Relaxed structures from a DFT study of Al(CH3CH(CH2)CH3)3 adsorbed on Al/Ru-terminated RuAl(110)

They can include metastable forms and reference structures, such as a clean host or a free molecule. Learned potentials proposed many of the starting structures, and made any amorphous part.

A slab (Al57C12H27Ru56), relaxed in rev-vdW-DF2 with the first 56 atoms held:
152
Lattice="14.6617 0 0 -4.8872 12.0953 0 0 0 25" pbc="T T F"
Al 3.665 0 6
Al 10.996 0 6
Ru 1.222 0.864 6
Ru 8.553 0.864 6
Al 6.109 1.728 6
Al 13.44 1.728 6
Ru 3.665 2.592 6
Ru 10.996 2.592 6
Al 1.222 3.456 6
Al 8.553 3.456 6
Ru -1.222 4.32 6
Ru 6.109 4.32 6
Al 3.665 5.184 6
Al 10.996 5.184 6
Ru 1.222 6.048 6
Ru 8.553 6.048 6
Al -1.222 6.912 6
Al 6.109 6.912 6
Ru 3.665 7.776 6
Ru 10.996 7.776 6
Al 1.222 8.639 6
Al 8.553 8.639 6
Ru -1.222 9.503 6
Ru 6.109 9.503 6
Al -3.665 10.367 6
Al 3.665 10.367 6
Ru 1.222 11.231 6
Ru 8.553 11.231 6
Al 0 0 8.116
Al 7.331 0 8.116
Ru 4.887 0.864 8.116
Ru 12.218 0.864 8.116
Al 2.444 1.728 8.116
Al 9.774 1.728 8.116
Ru 0 2.592 8.116
Ru 7.331 2.592 8.116
Al 4.887 3.456 8.116
Al 12.218 3.456 8.116
Ru 2.444 4.32 8.116
Ru 9.774 4.32 8.116
Al 0 5.184 8.116
Al 7.331 5.184 8.116
Ru -2.444 6.048 8.116
Ru 4.887 6.048 8.116
Al 2.444 6.912 8.116
Al 9.774 6.912 8.116
Ru 0 7.776 8.116
Ru 7.331 7.776 8.116
Al -2.444 8.639 8.116
Al 4.887 8.639 8.116
Ru 2.444 9.503 8.116
Ru 9.774 9.503 8.116
Al 0 10.367 8.116
Al 7.331 10.367 8.116
Ru -2.444 11.231 8.116
Ru 4.887 11.231 8.116
Ru 1.243 0.858 10.211
Ru 8.556 0.867 10.211
Al 6.116 1.736 10.208
Al 13.45 1.729 10.203
Ru 3.671 2.59 10.212
Ru 10.998 2.589 10.214
Al 1.218 3.451 10.221
Al 8.554 3.46 10.202
Ru -1.218 4.316 10.218
Ru 6.106 4.322 10.213
Al 3.661 5.182 10.203
Al 10.995 5.187 10.207
Ru 1.218 6.049 10.216
Ru 8.54 6.052 10.207
Al -1.225 6.912 10.209
Al 6.102 6.909 10.221
Ru 3.662 7.773 10.211
Ru 10.983 7.794 10.206
Al 1.221 8.643 10.211
Al 8.559 8.65 10.243
Ru -1.228 9.502 10.212
Ru 6.108 9.493 10.206
Al 3.669 10.366 10.201
Ru 1.232 11.246 10.193
Ru 8.554 11.219 10.194
Al -1.231 12.084 10.234
Al 6.106 12.089 10.202
Al -3.659 10.376 10.296
Al 9.765 12.092 12.213
Al 7.328 0.016 12.342
Ru 4.903 0.875 12.293
Ru 12.197 0.88 12.279
Al 2.436 1.732 12.325
Al 9.764 1.723 12.347
Ru -0.03 2.59 12.337
Ru 7.342 2.611 12.305
Al 4.896 3.449 12.345
Al 12.202 3.475 12.338
Ru 2.456 4.325 12.3
Ru 9.761 4.317 12.301
Al 0.01 5.176 12.346
Al 7.317 5.198 12.35
Ru 4.856 6.028 12.306
Ru -2.434 6.059 12.299
Al 2.432 6.927 12.34
Al 9.786 6.886 12.287
Ru -0.006 7.774 12.317
Ru 7.335 7.773 12.322
Al 4.9 8.622 12.338
Al -2.484 8.655 12.287
Ru 2.469 9.517 12.294
Al 0.043 10.37 12.254
Al 7.314 10.39 12.288
Ru 4.873 11.227 12.3
Ru 9.708 9.491 12.527
Ru -2.399 11.254 12.486
H 0.12 1.962 14.269
H 7.494 8.037 14.267
H -1.373 10.884 14.273
H -0.084 8.713 14.479
Al -4.101 10.903 14.481
C 9.465 8.931 14.735
H 10.145 8.066 14.782
H 7.068 10.412 15.026
C -2.178 10.638 15.045
H -2.435 8.47 15.096
C 8.059 8.461 15.169
H 13.351 0.096 15.264
H 2.307 1.447 15.326
C 0.133 1.694 15.39
C 14.423 0.211 15.51
C -0.393 8.847 15.546
H 12.754 2.422 15.636
C -1.865 9.248 15.647
H 8.725 6.452 15.71
H 9.808 9.499 15.654
C 7.183 9.573 15.731
H 1.771 3.075 15.798
H -1.981 11.433 15.788
C 1.54 2.003 15.89
H -0.658 3.67 15.892
C -0.903 2.607 16.047
H 6.176 9.198 15.968
H 0.271 9.619 15.969
C 8.156 7.288 16.148
H -0.197 7.89 16.055
H 7.157 6.917 16.423
H 9.63 12.033 16.583
H 7.628 9.973 16.658
H 1.632 1.719 16.952
H -0.938 2.414 17.132
H 8.671 7.607 17.07
C -2.315 9.207 17.112
H -3.367 9.509 17.232
H -2.203 8.196 17.532
H -1.704 9.896 17.718

A slab (Al57C12H27Ru56), relaxed in rev-vdW-DF2 with the first 56 atoms held:
152
Lattice="14.6617 0 0 -4.8872 12.0953 0 0 0 25" pbc="T T F"
Al 3.665 0 6
Al 10.996 0 6
Ru 1.222 0.864 6
Ru 8.553 0.864 6
Al 6.109 1.728 6
Al 13.44 1.728 6
Ru 3.665 2.592 6
Ru 10.996 2.592 6
Al 1.222 3.456 6
Al 8.553 3.456 6
Ru -1.222 4.32 6
Ru 6.109 4.32 6
Al 3.665 5.184 6
Al 10.996 5.184 6
Ru 1.222 6.048 6
Ru 8.553 6.048 6
Al -1.222 6.912 6
Al 6.109 6.912 6
Ru 3.665 7.776 6
Ru 10.996 7.776 6
Al 1.222 8.639 6
Al 8.553 8.639 6
Ru -1.222 9.503 6
Ru 6.109 9.503 6
Al -3.665 10.367 6
Al 3.665 10.367 6
Ru 1.222 11.231 6
Ru 8.553 11.231 6
Al 0 0 8.116
Al 7.331 0 8.116
Ru 4.887 0.864 8.116
Ru 12.218 0.864 8.116
Al 2.444 1.728 8.116
Al 9.774 1.728 8.116
Ru 0 2.592 8.116
Ru 7.331 2.592 8.116
Al 4.887 3.456 8.116
Al 12.218 3.456 8.116
Ru 2.444 4.32 8.116
Ru 9.774 4.32 8.116
Al 0 5.184 8.116
Al 7.331 5.184 8.116
Ru -2.444 6.048 8.116
Ru 4.887 6.048 8.116
Al 2.444 6.912 8.116
Al 9.774 6.912 8.116
Ru 0 7.776 8.116
Ru 7.331 7.776 8.116
Al -2.444 8.639 8.116
Al 4.887 8.639 8.116
Ru 2.444 9.503 8.116
Ru 9.774 9.503 8.116
Al 0 10.367 8.116
Al 7.331 10.367 8.116
Ru -2.444 11.231 8.116
Ru 4.887 11.231 8.116
Al 3.663 -0.001 10.204
Al 10.995 -0.001 10.198
Ru 1.209 0.866 10.201
Ru 8.554 0.867 10.212
Al 6.106 1.731 10.194
Al 13.432 1.726 10.218
Ru 3.654 2.609 10.205
Ru 10.991 2.588 10.213
Al 1.227 3.468 10.237
Al 8.55 3.462 10.213
Ru -1.222 4.31 10.213
Ru 6.1 4.325 10.214
Al 10.995 5.18 10.202
Ru 1.219 6.032 10.2
Ru 8.555 6.061 10.202
Al -1.219 6.909 10.222
Al 6.092 6.9 10.236
Ru 3.682 7.778 10.21
Ru 11.001 7.773 10.212
Al 1.225 8.638 10.218
Al 8.564 8.647 10.21
Ru -1.221 9.495 10.211
Ru 6.118 9.502 10.211
Al -3.664 10.367 10.201
Al 3.667 10.366 10.223
Ru 1.23 11.229 10.208
Ru 8.552 11.234 10.211
Al 3.667 5.195 10.296
Al 2.438 6.897 12.205
Al 14.648 0.019 12.344
Ru 12.183 0.841 12.303
Ru 4.912 0.882 12.285
Al 2.462 1.686 12.27
Al 9.753 1.755 12.346
Ru 0.006 2.595 12.312
Ru 7.303 2.576 12.302
Al 12.225 3.43 12.341
Al 4.844 3.495 12.284
Ru 9.789 4.334 12.305
Al -0.019 5.218 12.309
Al 7.359 5.172 12.282
Ru 12.187 6.029 12.302
Al 9.768 6.932 12.344
Ru 0.002 7.802 12.332
Ru 7.342 7.782 12.287
Al -2.438 8.618 12.349
Al 4.882 8.661 12.319
Ru 2.43 9.506 12.338
Ru 9.8 9.524 12.309
Al -0.022 10.396 12.3
Al 7.356 10.352 12.345
Ru -2.461 11.221 12.299
Ru 4.922 11.252 12.299
Al 2.467 12.082 12.329
Ru 2.374 4.29 12.527
Ru 4.918 6.083 12.504
H 0.352 2.556 14.233
H 5.93 6.087 14.296
H 0.637 7.648 14.361
H 2.71 9.065 14.353
Al 3.147 5.654 14.497
H 2.966 2.703 14.675
C 2.261 3.548 14.718
H 6.691 3.528 14.763
H 1.28 10.057 14.93
C 5.085 5.912 15.044
H -0.202 4.888 15.146
C 0.886 2.985 15.15
H 5.026 3.049 15.184
C 1.923 9.196 15.156
C 1.128 7.91 15.363
H 5.007 6.913 15.508
H 1.665 0.987 15.575
C 5.937 3.525 15.578
H 2.642 4.06 15.653
C -0.081 3.987 15.767
C 2.043 6.754 15.783
H -1.075 3.531 15.891
H 7.748 5.608 15.878
H -0.678 8.967 16.001
C 1.068 1.771 16.067
C 5.687 4.94 16.095
H 2.514 9.445 16.055
H 0.096 1.337 16.348
H 1.442 6.021 16.343
C -0.024 8.148 16.342
H 6.333 2.877 16.376
H -0.64 7.243 16.451
H 2.768 7.155 16.519
C 6.984 5.522 16.671
H 0.273 4.297 16.764
H 4.954 4.864 16.924
H 1.591 2.071 16.99
H 6.82 6.527 17.089
H 0.372 8.412 17.337
H 7.395 4.881 17.466

A slab (Al57C12H27Ru56), relaxed in rev-vdW-DF2 with the first 56 atoms held:
152
Lattice="14.6617 0 0 -4.8872 12.0953 0 0 0 25" pbc="T T F"
Al 3.665 0 6
Al 10.996 0 6
Ru 1.222 0.864 6
Ru 8.553 0.864 6
Al 6.109 1.728 6
Al 13.44 1.728 6
Ru 3.665 2.592 6
Ru 10.996 2.592 6
Al 1.222 3.456 6
Al 8.553 3.456 6
Ru -1.222 4.32 6
Ru 6.109 4.32 6
Al 3.665 5.184 6
Al 10.996 5.184 6
Ru 1.222 6.048 6
Ru 8.553 6.048 6
Al -1.222 6.912 6
Al 6.109 6.912 6
Ru 3.665 7.776 6
Ru 10.996 7.776 6
Al 1.222 8.639 6
Al 8.553 8.639 6
Ru -1.222 9.503 6
Ru 6.109 9.503 6
Al -3.665 10.367 6
Al 3.665 10.367 6
Ru 1.222 11.231 6
Ru 8.553 11.231 6
Al 0 0 8.116
Al 7.331 0 8.116
Ru 4.887 0.864 8.116
Ru 12.218 0.864 8.116
Al 2.444 1.728 8.116
Al 9.774 1.728 8.116
Ru 0 2.592 8.116
Ru 7.331 2.592 8.116
Al 4.887 3.456 8.116
Al 12.218 3.456 8.116
Ru 2.444 4.32 8.116
Ru 9.774 4.32 8.116
Al 0 5.184 8.116
Al 7.331 5.184 8.116
Ru -2.444 6.048 8.116
Ru 4.887 6.048 8.116
Al 2.444 6.912 8.116
Al 9.774 6.912 8.116
Ru 0 7.776 8.116
Ru 7.331 7.776 8.116
Al -2.444 8.639 8.116
Al 4.887 8.639 8.116
Ru 2.444 9.503 8.116
Ru 9.774 9.503 8.116
Al 0 10.367 8.116
Al 7.331 10.367 8.116
Ru -2.444 11.231 8.116
Ru 4.887 11.231 8.116
Al 3.667 0.003 10.202
Ru 1.219 0.866 10.213
Ru 8.556 0.86 10.218
Al 6.108 1.73 10.207
Al 13.436 1.726 10.203
Ru 3.653 2.596 10.207
Ru 10.993 2.593 10.216
Al 1.214 3.453 10.221
Al 8.55 3.456 10.209
Ru -1.225 4.317 10.211
Ru 6.095 4.337 10.205
Al 3.672 5.194 10.243
Al 10.996 5.187 10.211
Ru 1.221 6.037 10.206
Ru 8.547 6.046 10.211
Al -1.218 6.91 10.201
Ru 3.667 7.763 10.194
Ru 11.007 7.789 10.193
Al 1.219 8.633 10.202
Al 8.544 8.628 10.234
Ru -1.218 9.506 10.21
Ru 6.13 9.497 10.211
Al -3.658 10.375 10.208
Al 3.676 10.368 10.203
Ru 1.224 11.228 10.214
Ru 8.558 11.229 10.212
Al 6.105 12.09 10.221
Al 6.115 6.919 10.296
Al 4.879 8.635 12.214
Al 7.316 0.017 12.338
Ru 4.874 0.86 12.301
Ru 12.23 0.868 12.3
Al 2.431 1.741 12.35
Al 9.784 1.72 12.346
Ru -0.031 2.571 12.306
Ru 7.34 2.602 12.298
Al 4.899 3.429 12.286
Al 12.207 3.47 12.339
Ru 2.448 4.316 12.321
Ru 9.769 4.318 12.319
Al 0.013 5.165 12.338
Al 7.29 5.197 12.284
Ru -2.417 6.061 12.294
Al 2.427 6.934 12.287
Al 9.819 6.914 12.254
Ru -0.013 7.771 12.3
Al -2.446 8.655 12.342
Ru 2.424 9.519 12.279
Ru 9.791 9.514 12.293
Al -0.01 10.362 12.348
Al 7.325 10.37 12.325
Ru -2.432 11.25 12.305
Ru 4.859 11.228 12.338
Al -4.877 12.087 12.345
Ru 4.82 6.033 12.526
Ru 7.376 7.795 12.485
H 2.597 4.586 14.266
H 8.403 7.408 14.277
H 5.02 10.596 14.272
H 9.678 5.225 14.45
Al 5.678 7.439 14.481
C 4.571 5.473 14.734
H 5.247 4.604 14.781
H 2.18 6.964 15.019
C 7.599 7.156 15.046
H 7.326 4.989 15.072
C 3.163 5.009 15.167
H 3.587 8.734 15.268
H 7.209 10.066 15.321
C 5.037 10.326 15.392
C 9.371 5.344 15.521
C 4.659 8.845 15.512
C 7.903 5.756 15.63
H 3 11.063 15.648
H 3.819 2.999 15.713
H 4.917 6.038 15.654
C 2.291 6.126 15.726
H 7.798 7.941 15.798
H 6.684 11.697 15.794
H 9.144 0.209 15.9
C 6.448 10.626 15.887
H 9.559 4.378 16.014
H 1.282 5.756 15.963
H 10.044 6.103 15.954
C 3.255 3.838 16.149
C 4.008 11.243 16.054
H 2.254 3.473 16.425
H 4.753 8.57 16.585
H 2.737 6.527 16.652
H 6.542 10.342 16.949
H 3.77 4.157 17.071
C 7.456 5.699 17.096
H 3.977 11.049 17.14
H 6.406 6.006 17.223
H 7.562 4.682 17.502
H 8.073 6.376 17.709
